First-principles data

TaAu5 (C2/m), (100) surface, 6.0 Å film by HISS → work function 4.35 eV
SrZn2AlSi (#107), (100)-oriented surface, 4.2-Å-thick slab by SG4 → work function 3.34 eV
Ti2PdSi2 (#127), (100)-oriented surface, 6.2-Å-thick slab by GGA-PBEsol → work function 3.85 eV
TaNi2Al3 (#123), (110)-oriented surface, 4.0-Å-thick slab by GGA-PBEsol → work function 4.47 eV
CaNiAl (Pbcm), (010) surface, 15.0 Å film by vdW-DF2 → work function 3.44 eV
ScTa2Ru (#71), (010)-oriented surface, 4.5-Å-thick slab by r2SCAN+SOC → work function 4.09 eV
La5RuTe4, (001) film, about 10 Å thick (on the ordered crystal's own axes), with Fe for the outermost Ru by r²SCAN → work function 3.22 eV
Ti2PdN (R-3m), (11-20) surface, 8.8 Å film by r2SCAN+D3(BJ) → work function 3.44 eV
Co5NiGa6 (#65), (010)-oriented surface, 18.1-Å-thick slab by WC (remark: doubtful) → work function 4.74 eV
YC (yttrium monocarbide) (#12), (010)-oriented surface, 7.0-Å-thick slab by GGA-PBEsol → work function 3.15 eV
CoPt2Ni3 (#8), (010)-oriented surface, 3.9-Å-thick slab by r²SCAN → work function 4.65 eV
BaPt2Zn4 (#136), (100)-oriented surface, 7.9-Å-thick slab by DFT-LDA → work function 3.54 eV
Sc3AgIn2 (P-3m1), (10-10) surface, 8.5 Å film by HSEsol → work function 3.66 eV
La3Co3Bi (#176), (0001)-oriented surface, 6.3-Å-thick slab by r²SCAN → work function 2.89 eV
ZrSeTe (P63mc), sheet, 1 layer by DFT-LDA (remark: doubtful) → work function 5.16 eV
TaRu3, thin film exposing the (0001) face, ca. 9 Å thick, outermost ruthenium exchanged for rhodium by N12-SX (remark: doubtful) → work function 4.02 eV
Ti2Mo2Ru (#139), (110)-oriented surface, 4.4-Å-thick slab by HSE → work function 4.44 eV
Hf3CSb (#63), (100)-oriented surface, 3.5-Å-thick slab by HSE → work function 3.40 eV
Ti5C4O (#71), (001)-oriented surface, 7.6-Å-thick slab by HSEsol → work function 3.58 eV
HfPdAgAl (#216), (110)-oriented surface, 11.4-Å-thick slab by r²SCAN → work function 4.18 eV
2H-silver, (10-11)-oriented surface, 4.4-Å-thick slab by GGA-PBEsol → work function 4.66 eV; vs observed: Ag (fcc, Fm-3m): work function = 4.26 eV
Au3O4 (#14), (010)-oriented surface, 13.6-Å-thick slab by r²SCAN → work function 6.65 eV
Cu5Al4 (#139), (110)-oriented surface, 16.7-Å-thick slab by r2SCAN+rVV10 → work function 4.55 eV
Co2PtNi2 (R-3m), (10-11) surface, 6.7 Å film by DFT-LDA → work function 5.01 eV